Sc2RuIn [P4/mmm] by DFT (PBE) => K0 92 GPa
CaMgPd [P-62m] by DFT (PBE) => K0 51 GPa
SrPt2Zn2 [I4/mmm], non-spin-polarized by DFT (r2SCAN) => K0 100 GPa
Rb6CdO4 [P6_3mc] by r²SCAN+rVV10 => K0 37 GPa
NbBO4 [I4_1/a] by DFT (r2SCAN) => K0 297 GPa
RhCdPb [Pnma] by DFT (r2SCAN) => K0 82 GPa
GdPt9 [R-3m] by DFT (PBE) => K0 205 GPa
K2ZnBr4 [P2_1] by r²SCAN+rVV10 => K0 14 GPa
Zr3Al [Pm-3m] by DFT (r2SCAN) => K0 102 GPa
β-Nb2N by DFT (r2SCAN) => K0 271 GPa
KNb2CTe2 [P-3m1] by DFT (r2SCAN) => K0 81 GPa
Sc2CoSn6 [Cmmm] by DFT (r2SCAN) => K0 74 GPa
La2NiZnPb2 [P3m1] by DFT (r2SCAN) => K0 63 GPa
Zr6Ag5 [I4/mmm] by DFT (r2SCAN) => K0 108 GPa
MgTi2Rh5Pd4 [Pmm2] by DFT (r2SCAN) => K0 197 GPa
GdZrN2 [R-3m] by DFT (r2SCAN) => K0 210 GPa